r²SCAN predicts that La2OSeF2 [R-3m] has a static k value of 15.7.
r²SCAN gives Hf2ZrPt4Sb4 (hafnium zirconium platinum antimonide) [#121] a static k value of 18.2.
r2SCAN and HSE06 predicts that KO3 (potassium oxide) [#140] has a static k value of 4.7.
r²SCAN gives K2Cu2ThS4 [C2/m] a static k value of 10.9.
r²SCAN predicts that LiErSe2 (lithium erbium selenide) [#166] has a static k value of 18.6.
r2SCAN and r2SCAN+rVV10 predicts that AgC4N3 [#46] has a static k value of 5.8.
r²SCAN predicts that LiSrAl3N4 (lithium strontium aluminum nitride) [#2] has a static k value of 13.5.
r2SCAN and r2SCAN+rVV10 gives beta-TeO2 [Pbca] a static k value of 13.4. As measured, TeO2 (paratellurite, P41212) has a static permittivity of 23.44 (single crystal, 300 K).
r²SCAN predicts that ScRb2Si4O10F [#87] has a static k value of 6.2.
r2SCAN and HSE06 predicts that Y2CuO4 (yttrium copper oxide) [#139] has a static k value of 18.1.
r²SCAN gives V5CdTl4O15Cl [#75] a static k value of 19.5.
r2SCAN and r2SCAN+rVV10 gives HfZr3Se8 (hafnium zirconium selenide) [#166] a static k value of 37.9.
r2SCAN+U+rVV10 and HSE06 gives K2Co(CO3)2·4H2O [#14] a static k value of 5.6.
r2SCAN+U and HSE06 predicts that CoBi12O20 sillenite has a static k value of 45.7.
r2SCAN and r2SCAN+rVV10 predicts that AsP3 [#8] has a static k value of 9.3.
r²SCAN gives Li3AlB2O6 [#2] a static k value of 6.0. Experimentally, Li3AlB2O6 (P-1) has a static permittivity of 4.2 (ceramic, at 16.8 GHz, sintered at 650 C).